Simulation summary

formula, symmetry, method, remark, energy of mixing from Ta3Ti5Si8 and Ta3Hf5Si8 in the Pmm2 structure [meV/atom]
Ta3HfTi4Si8, Pmm2, PET-OMat-S (machine-learned potential), doubtful: the cell and its end members may not have kept one structure, -3.140